First-principles data

At the r2SCAN ΔSCF on r2SCAN+rVV10 geometries level, a C atom (in CH3; bonded to 3 H, and to Si of the surface) of reacted GaMe3 (split into C2H6Ga (on O) and CH3 (on Si)) on dried a-SiO2 with strained, exposed Si atoms and 1.4 free OH groups per nm² (coverage 0.69 per nm²) (remark: not checked against measurements; one small patch, and a learned potential made the glass; the surface is metastable, as it has a lower form; other products may be lower) shows a core-level C 1s binding-energy shift (relative to C bonded to 3 H and Ga in gaseous GaMe3) of 0.69 eV, an initial-state part of the C 1s shift (relative to C bonded to 3 H and Ga in gaseous GaMe3) of 1.10 eV and a final-state (screening) part of the C 1s shift (relative to C bonded to 3 H and Ga in gaseous GaMe3) of -0.41 eV.